crystal	system	theory	remark	result
the reaction NiCp(NO)* → Ni(NO)* + (Cp)* on Ni-terminated δ-Ni2Si(100) (axes b < a < c) precovered with 13.4 Si per nm²	1.05 nm² cell	rev-vdW-DF2	the barrier may be too high, as the path starts above the reactants' lowest state; the surface itself rearranges; DFT didn't follow the whole path	Ni-C bond length in the transition state (breaking bond) 2.07 Å; magnitude of the imaginary frequency at the transition state in the rigid-slab approximation 61 cm-1; q_Bader(ads) at the TS -1.86 e; ΔZPE‡ (forward) -0.09 eV
Ni(CO)4* → Ni(CO)3* + CO* on H-precovered (10.7 nm⁻²) Al/Ni-terminated NiAl(110)	cell cross-section 0.94 nm^2	rev-vdW-DF2	the saddle has no imaginary mode on a rigid slab; the layer rearranges into a higher form than its reference, and a lower one may exist	Ni-C bond length in the transition state (breaking bond) 3.08 Å; q_Bader(ads) at the TS -1.26 e; ΔZPE‡ (forward) -0.02 eV
the reaction Ni(CO)4* → Ni(CO)3* + CO* on Ni/Si-terminated NiSi(111) precovered with 4.3 I per nm²	1.16 nm² cell	rev-vdW-DF2	-	Ni-C bond length in the transition state (breaking bond) 2.70 Å; magnitude of the imaginary frequency at the transition state in the rigid-slab approximation 30 cm-1; q_Bader(ads) at the TS -2.16 e; ΔZPE‡ (forward) -0.01 eV